First-principles data

1. HfMoS4 (space group No. 12): rev-vdW-DF2 average Mo-site bond length (6 nearest neighbors) 2.451 Å
2. HfTiMo2S8 (space group No. 12): DFT-r2SCAN average Mo-site bond length (6 nearest neighbors) 2.430 Å
3. MoTiCN (space group No. 6): DFT-r2SCAN average Mo-site bond length (6 nearest neighbors) 2.199 Å
4. MoPtSe4 (space group P2/m): rVV10 (remark: not the ground state) average Mo-site bond length (6 nearest neighbors) 2.589 Å
5. AuSbMo2O8 (space group No. 3): DFT-PBEsol average Mo-site bond length (6 nearest neighbors) 1.946 Å
6. MoVSn2S8 (space group No. 12): DFT-PBEsol average Mo-site bond length (6 nearest neighbors) 2.395 Å
7. TaMoO4 (space group No. 14): DFT-PBEsol average Mo-site bond length (6 nearest neighbors) 2.086 Å
8. Ta4MoC5 (space group No. 12): DFT-PBEsol average Mo-site bond length (6 nearest neighbors) 2.222 Å
9. TaMoTe4 (space group P2/m): r2SCAN+rVV10 average Mo-site bond length (6 nearest neighbors) 2.748 Å
10. TaMo3Se5Te3 (space group Pm): PBE+D3(BJ) average Mo-site bond length (6 nearest neighbors) 2.600 Å
11. AgAlMo2O8 (space group No. 13): DFT-r2SCAN average Mo-site bond length (6 nearest neighbors) 1.962 Å
12. VMoTe4 (space group No. 10): rVV10 (remark: doubtful) average Mo-site bond length (6 nearest neighbors) 2.772 Å
13. MoSnS4 (space group No. 12): rev-vdW-DF2 average Mo-site bond length (6 nearest neighbors) 2.433 Å
14. TaMoSe4 (space group No. 10): rev-vdW-DF2 average Mo-site bond length (6 nearest neighbors) 2.570 Å